Task: estimate the PBE result for CoInCu (P3m1).
Answer: density ρ 8.545 g/cm3, mean nearest-neighbour (NN) spacing 2.585 Å, a 2.908 Å, lattice constant c 12.59 Å and avg. NN distance at the In site (12 neighbors) 2.843 Å